Calculated properties

With TASK, we obtain for an O vacancy with added S near the interface of orthorhombic Hf0.5Zr0.5O2(100) on amorphous SiO2 (0.3 Å into the orthorhombic Hf0.5Zr0.5O2 from interface 1) (remark: one site in one model; the passivant doesn't stay bonded at the defect; includes a wider rearrangement of the stack; its depth differs with its charge; the same calculation in HSE06 missed its lab check) a transition level above valence band of orthorhombic Hf0.5Zr0.5O2 (+6/+5) of 0.25 eV.